Simulation summary

We ran HSE06 on tetragonal ordered Hf0.5Zr0.5Au in P4mm, no. 99 and found that its cell volume per atom is 19.6 Å³/atom.
When Sc6Bi4SeS in C2/m is calculated with PBEsol, the cell volume per atom is 23.5 Å³/atom.
When Au3GeS4 in I-42m is calculated with r2SCAN+SOC, the cell volume per atom is 21.7 Å³/atom.
When ScAl2CNO in R-3m is calculated with HISS, the cell volume per atom is 11.0 Å³/atom.
We ran HSE06 on Hg3ZnSe4 in R3m (+1% biaxial strain in the (11-20) plane) and found that its cell volume per atom is 28.1 Å³/atom.
We ran r2SCAN on orthorhombic ordered Mg0.875Zn0.125O in Cmmm, no. 65 and found that its cell volume per atom is 9.3 Å³/atom.
When orthorhombic HfTiNi2W2 in Imm2, no. 44 is calculated with PET-OMat-S (machine-learned potential), the cell volume per atom is 15.6 Å³/atom.
We ran GAM on KCdCl2Br in P4/mmm and found that its cell volume per atom is 31.7 Å³/atom.
We ran GAM on cubic Ba2CuSeO6 in Fm-3m, no. 225 and found that its cell volume per atom is 13.8 Å³/atom.
We ran r2SCAN on rhombohedral KAlSbH in R3m, no. 160 (under biaxial strain of +2% in the (0001) plane) and found that its cell volume per atom is 27.0 Å³/atom.
When orthorhombic La2PdPt in Amm2, no. 38 is calculated with r2SCAN, the cell volume per atom is 25.4 Å³/atom.
We ran r2SCAN on orthorhombic TaP (tantalum phosphide) in Cmcm, no. 63 and found that its cell volume per atom is 15.4 Å³/atom.